| Compound | Space group | System | Functional | Remark | Result |
|---|---|---|---|---|---|
| IrNi3Si8 | R-3m | +2.4% biaxial strain in the (0001) plane | r²SCAN | - | density of electronic states g(E) within roughly 0.4 eV on either side of the Fermi level 0.243 states/eV per atom; strain energy per atom 15.23 meV per atom; avg. in-plane stress (+ = tension) 7.407 GPa |
| CdHgZn2S4 | Cm | -3% biaxial strain in the (100) plane, other dimensions held | Stillinger-Weber (force field) | - | strain energy per atom 23.94 meV per atom; avg. in-plane stress (+ = tension) -5.747 GPa |
| LuF3 | P-3c1, no. 165 | +3.6% uniaxial strain along [0001] | HSE06@PBE | - | calculated min. direct gap 10.63 eV |
| BaCaRu2O6 | P4/mmm | at 10 GPa | LDA | doubtful: the run may have ended in a false, metastable or unconverged electronic or spin state | net spin moment 0.1 μ_B/atom |